Simulation summary

We ran optB88-vdW//rev-vdW-DF2 on the splitting of SiBr2CH3* into CH3* and SiBr2* on the NbSi2(10-12) surface with silicon as the outermost layer (remark: not checked against measurements) and found that its reaction energy (each species adsorbed separately) is 0.08 eV.
When the reaction Si-N + H2O → Si-OH + H-N of one molecule with one Si-N bond in hydrogenated a-SiCN containing 39 atom % H (Si36N22C28H54 supercell) (one representative bond, d(Si–N) = 1.72 Å, forming ∠Si–N–Si = 120° and 127°, attacked Si bound to 4 N, leaving N to 3 Si) is calculated with r2SCAN on r2SCAN+rVV10 geometries (remark: the same calculation in r2SCAN+rVV10 missed its lab check on reaction energies; the glass is a bond-switching model; other bonds change too; the attacked bond doesn't fully break), the reaction energy (from the free gas and the empty glass, negative if favourable) is 1.14 eV.